formula, case, theory, remark, reaction energy (from the separated reactants to the adsorbed products) [eV]
a-HfO2 with a surface OH coverage of 6.7 per nm², "reaction [C6H6N]* + HfCp(OMe)3 → OMe* + [C6H6N]Hf(C5H5)(OMe)2 (HfCp(OMe)3 = (cyclopentadienyl)trimethoxohafnium) at a full inhibitor layer of aniline (bound by aniline + OH* → C6H6N* + H2O; 4.2 per nm²), less one molecule per cell,, cell footprint 1.19 nm²", optB88-vdW//r²SCAN+rVV10, not checked against measurements; in the adsorbed product the ligand only bridges to the surface; one patch of a glass that a learned potential made, -0.79